First-principles data

HfO2 (space group Pca21), Si on Hf's site next to interstitial O, charge +1, C1 symmetry; HSE06 at r²SCAN's lattice; bond length O-O (at the defect): 1.296 Å; mean distance from Si to 3 O neighbours (for the defect's Si): 1.756 Å